Simulation summary

shorted capacitor of monoclinic (P21/c) Hf0.5Zr0.5O2 (001) between N-ended TiN(111) electrodes, 8 cation planes thick, ordered alloy, clamped to the polar phase's lattice, twofold axis a along the polar phase's long axis, rock-salt TiN strained to fit the film, abrupt single-domain model by r²SCAN+rVV10 (remark: not checked against measurements) => min. principal electrode strain for lattice matching to the film (tensile > 0) 1.2 %, maximum in-plane principal strain applied to the electrode to match the film (positive for tension) 1.4 %